Sn4CuNiCa2 [Amm2], (010) surface plane, 4.4 Å thick layer | r2SCAN meta-GGA (remark: doubtful) | vacuum work function: 3.55 eV
Au2RhSc [I4/mmm], (100) surface plane, 7.8 Å thick layer | DFT-LDA | vacuum work function: 4.66 eV
CeSbTe, (001)-oriented film, with a thickness of about 9 Å | optPBE-vdW | vacuum work function: 4.87 eV
Al5Ir4Nb [P4/mmm], (110) surface plane, 6.3 Å thick layer | optB88-vdW | vacuum work function: 5.09 eV
Zn2ZrY, (110)-oriented film, with a thickness of about 7 Å, orientation given in the ordered crystal's own axes | WC | vacuum work function: 2.84 eV
MoV2CrN4 [P3m1], (11-20) surface plane, 6.8 Å thick layer | HSE06 hybrid DFT | vacuum work function: 4.07 eV
EuPd3, (111) film, about 7 Å thick, with Y for the outermost Eu | DFT (PBEsol) | vacuum work function: 4.31 eV
AgCoZr4 [P4/mmm], (110) surface plane, 6.8 Å thick layer | DFT (PBEsol) | vacuum work function: 3.76 eV
PdMoTiHf [P4mm], (110) surface plane, 4.6 Å thick layer | mBEEF | vacuum work function: 4.23 eV
Ni2Co2Fe [R3m], (11-20) surface plane, 4.9 Å thick layer | r2SCAN meta-GGA | vacuum work function: 4.34 eV
ZnNiAs [P4/nmm], (001) surface plane, 11.0 Å thick layer | r2SCAN meta-GGA | vacuum work function: 4.44 eV
AlIn2Sb3 [Pmmn], (010) surface plane, 11.7 Å thick layer | HISS | vacuum work function: 4.23 eV
RuSbAs [P2_1/c], (100) surface plane, 10.8 Å thick layer | r2SCAN meta-GGA | vacuum work function: 4.52 eV
WV2 [P-3m1], (10-10) surface plane, 7.3 Å thick layer | r2SCAN+D3(BJ) | vacuum work function: 3.87 eV
manganese disilicide [I4/mmm], (001) surface plane, 3.7 Å thick layer | DFT-LDA | vacuum work function: 4.88 eV
InRuLa [P-62m], (10-10) surface plane, 6.4 Å thick layer | DFT (PBEsol) | vacuum work function: 2.91 eV